{"compound": "TaMo3Se4Te4", "space_group": "Cm, monoclinic", "system": "neutral oxygen at an interstitial site (O_i), 24-atom supercell, elemental reference states", "method": "rVV10", "energy of formation [eV]": -1.55}
{"compound": "KRb2Tl3I6", "space_group": "C2/m, monoclinic", "method": "r2SCAN meta-GGA", "bulk modulus [GPa]": 14}
{"compound": "La3Zn2Ga", "space_group": "Cmmm", "method": "PET-OMAD-S (machine-learned potential)", "remark": "doubtful: it relaxed to a cell whose proportions differ from the given one's by over 8%", "ΔEf [eV atom⁻¹]": -0.45}
{"compound": "BaNi2SnSb", "space_group": "P4/nmm", "method": "r2SCAN+SOC", "mean density of states in a window of roughly ±0.4 eV centred on EF [states/eV per atom]": 0.672}
{"compound": "Cs2KRbMg2Cd2Sb4", "space_group": "Fmm2", "method": "BEEF-vdW", "aggregate shear-wave velocity VS [km s⁻¹]": 1.544, "Debye characteristic temperature from elastic data [K]": 153.1}
{"compound": "Ga2B3P5", "space_group": "Imm2, orthorhombic", "system": "tin substitutional on phosphorus (Sn_P) (next to 1 B), on 1 of 15 sublattice sites", "method": "GGA-PBEsol", "computed gap between the highest occupied and lowest unoccupied levels [eV]": 0.000}
{"compound": "Zr2Si", "space_group": "I4/mcm, tetragonal", "system": "magnesium substitutional on zirconium (Mg_Zr), on 1 of 16 sublattice sites", "method": "r2SCAN meta-GGA", "substitution energy E_sub [eV]": 1.83}
{"compound": "Ba3RuN3", "space_group": "P63/m, hexagonal", "system": "(0001) facet, 10.9 Å thin film", "method": "r2SCAN+SOC", "remark": "doubtful: the gap is so narrow that the bands may be crossed or inverted", "computed minimum vertical band gap [eV]": 0.071}
{"compound": "ScCrAs2", "space_group": "R-3m, rhombohedral", "system": "(11-20) facet, 7.5 Å thin film", "method": "r2SCAN meta-GGA", "magnetization M [Bohr magnetons per atom]": 0.81}
{"compound": "Cu2C3S3", "space_group": "P-1, triclinic", "system": "lead substitutional on sulfur (Pb_S) (site 1 of 3), on 1 of 12 sublattice sites", "method": "GGA-PBEsol", "remark": "doubtful: this method may have relaxed the cell to another structure than the given one", "mean density of states in a window of roughly ±0.4 eV centred on EF [states/eV per atom]": 0.205}
{"compound": "InAl5As5Sb", "space_group": "Cm, monoclinic", "system": "neutral hydrogen at an interstitial site (H_i), 36-atom supercell, elemental reference states", "method": "r2SCAN meta-GGA", "energy of formation [eV]": 1.45}
{"compound": "IrCo2Al3", "space_group": "P4/mmm", "system": "In substituting for Ir, 1 in 4", "method": "rVV10", "remark": "doubtful", "total spin magnetic moment of the cell [Bohr magnetons]": 3.404}